Calculated properties

triclinic AuSiF₆ (P1̄) / r²SCAN+rVV10 / saturation magnetization: 0.12 T